Simulation summary

Formula, Case, Functional, Elastic constant C44 [GPa]
NaCl-type lanthanum bismuthide, constrained to the LaSb lattice, PBE, 16.33